Calculated properties

[r2SCAN meta-GGA] BiAlTeO6 (space group P-31c): electron Fröhlich coupling constant = 2.08, binding energy of the electron polaron = 123 meV, electron effective mass including polaronic renormalisation = 0.75 mₑ, hole Fröhlich coupling constant = 2.39, polaron binding energy for holes = 142 meV, polaron-renormalised hole mass = 1.1 mₑ
[r2SCAN meta-GGA] cubic Sc2O3 (space group Ia-3): highest polar longitudinal optical phonon frequency = 719 cm^-1
[PBEsol+SOC] Li2AgSn2 (space group I41/amd): Tc (μ* = 0.10) = 0.00 K, Tc (μ* = 0.16) = 0.00 K
[r2SCAN meta-GGA] α-cristobalite SiO2 (space group P4_12_12): Fröhlich binding energy for holes = 375 meV, large-polaron binding energy for electrons = 178 meV